With MACE-MPA-0 (machine-learned potential), we obtain for IrNiSi4 in P4/mmm a C44 of 44.81 GPa, a Poisson's ratio ν_H in the Hill approximation of 0.391, a longitudinal sound velocity v_l (polycrystalline) of 5.686 km/s, an aggregate shear-wave velocity V_S of 2.410 km/s and a Debye temperature from elastic constants of 332.4 K.
Calculations on MnFePtNi9 in P3m1 with MACE-MPA-0 (machine-learned potential) (remark: without LO-TO splitting) yield a highest Γ-point phonon frequency of 266 1/cm.
Calculations on Ga2AlP3 in P3m1 (+3.6% shear strain between [11-20] and [1-100]) with DFT-PBE yield an electron band mass of 0.39 m_e.
Calculations on Ba2LaNbO6 in C2/m (+1.5% biaxial strain in the (010) plane) with AM05 (remark: doubtful) yield a hole eff. mass (directional harmonic avg.) of 2.291 m_e.
With DFT-PBE, we obtain for HfTiO4 in P2/c (+1% uniaxial strain along [001]) (remark: doubtful) a hole eff. mass (directional harmonic avg.) of 1.691 m_e.
With DFT (LDA), we obtain for a sheet of WMoSe4 an electron affinity (EA) of 3.9 eV.
Calculations on CaSc2TiO6 in Imm2 with DFT (r2SCAN) yield a calculated band-gap energy of 3.2 eV.
Calculations on CaCdPI in Pmm2 (at 1 GPa) with DFT-PBE yield a lowest zone-centre optic mode frequency (negative when imaginary) of 32.37 1/cm.